Computed values

[r2SCAN molecular dynamics] Al2O3, recoiling Al atom, corundum structure, bonded to 6 O, 190-atom cell at 0 K, kicked along [0.05 0.95 -1 -0.04], 38° from pointing at a bonded neighbour, on a line that passes 0.8 Å from the O atom 4.3 Å ahead, one trajectory after a recoil of 17.2 eV: E_pot(t = 4.12 fs) − E_pot(perfect crystal) = 2.31 eV, E_pot(t = 5.21 fs) − E_pot(perfect crystal) = 3.54 eV, E_pot(t = 7.58 fs) − E_pot(perfect crystal) = 5.83 eV, E_pot(t = 11.85 fs) − E_pot(perfect crystal) = 6.84 eV, E_pot(t = 17.23 fs) − E_pot(perfect crystal) = 8.79 eV, E_pot(t = 24.11 fs) − E_pot(perfect crystal) = 9.79 eV
[r²SCAN] cubic Si (elemental silicon) in Fd-3m, No. 227, silicon recoil atom, bonded to 4 Si, 144-atom cell at 0 K, kicked along [-0.33 -0.95 -1], 49° from pointing at a bonded neighbour, on a line that passes 0.9 Å from the Si atom 3.7 Å ahead, one trajectory after a recoil of 11.9 eV (remark: not checked against measurements): trajectory's peak potential energy above that of the defect-free crystal = 11.02 eV